Simulation summary

A K dopant on a Ga site in zinc-blende gallium(III) arsenide in F4̄3m (defect charge -2, K relaxes away from the ideal site) was studied in PBEsol (remark: from a small supercell, whose images affect the defect strongly; rough, as an atom is too loosely held to be harmonic), where its stretching force constant between K and As (the nearest As among the neighbors of K and of its starting site) equals 4.1 eV/Å² and its stretching force constant between K and As (the 2nd to 4th nearest As among the neighbors of K and of its starting site) equals 3.4 eV/Å².